In experiments on bulk InN (wurtzite, P63mc), the band gap is 0.7 eV (298 K, approximate). HSE predicts that a (101̄0) slab of InN (9.1 Å film) has a theoretical lowest direct bandgap of 1.039 eV.